Calculated properties

When the decomposition of surface-bound WO3 to surface-bound WO2 and oxygen adatom on W(110) is calculated with RPBE//rev-vdW-DF2, the reaction barrier measured from the adsorbed reactant is 0.95 eV and the apparent activation barrier, referenced to the gas-phase reactant is -3.89 eV.